DFT results

r²SCAN+rVV10 gives the reaction Al-N + H2 → Al-H + H-N of one molecule with one Al-N bond in Al<sub>3</sub>O<sub>3</sub>N (amorphous) (at one 1.93 Å bond picked for a low product, with the attacked Al bonded to 2 O and 2 N, and the leaving N to 4 Al at angles of 100°, 107° and 107° to the bond, before the molecule comes) (remark: a learned potential made the glass) a Bader charge on the attacked Al atom of 2.44 e and a Bader charge on the leaving N atom of -2.37 e.